First-principles data

| formula | symmetry | case | method | remark | result |
|---|---|---|---|---|---|
| NbBi2LiO6 | #6 | biaxial ε_∥ = +3%, (010) plane | DFT (PBEsol) | doubtful | electron effective mass 1.07 m0 |
| YH2Cl | P6/mmm | - | DFT (PBEsol) | - | mean atomic volume 16.2 Å^3/atom |
| Hg2STe | #115 | [001] axis strained uniaxially by +1% | PBE+D4+SOC | - | strain-induced change in total energy 0.199 meV atom⁻¹; σ (uniaxial, tension positive) 0.212 GPa |
| Zr2LaKO6 | #38 | - | DFT-LDA | doubtful | electron effective mass 0.71 m0 |